First-principles data

| Crystal | Space group | Method | per-atom electron population of the occupied La(5d) states | Occupied La 5d band center relative to the Fermi level [eV] | per-atom electron population of the occupied La(4f) states | Occupied La 4f band center relative to the Fermi level [eV] | per-atom electron population of the occupied Ag(4d) states | Occupied Ag 4d band center relative to the Fermi level [eV] |
|---|---|---|---|---|---|---|---|---|
| La3AgIn3 | C2/m | DFT-r2SCAN | 2.0 | -1.53 | 0.1 | -0.92 | 9.7 | -4.84 |